DFT results

At the PBEsol+D3(BJ) level, F substituting for O in beta-PbO2 in P42/mnm (1 in 16) (remark: doubtful: it includes the strain energy of another functional's geometry) shows a substitution energy E_sub of -1.96 eV. According to LDA, the (010) surface of Al2In2N3As in Cm, no. 8 (slab thickness = 8.8 Å) (remark: doubtful: it includes the strain energy of another functional's geometry) has a surface energy γ of 0.98 J/m2.